Calculations on a Zn atom (bonded to 4 O; 3.74 Å from the defect) at an O vacancy holding one H (charge +1; as H on metal; the missing O was bonded to 1 In, 1 Ga and 1 Zn; nearest metals In at 2.1 Å, Zn at 2.4 Å, Ga at 3.3 Å, In at 3.5 Å and Zn at 3.7 Å) in InGaZnO₄ (amorphous, low density, 5.24 g/cm³) with LAK on r²SCAN geometries (remark: such values missed their lab check; a learned potential made the glass; includes a lasting rearrangement of the glass; the sign means little, as η is near 1) yield a quadrupole coupling C_Q of ⁶⁷Zn of 18.2 MHz.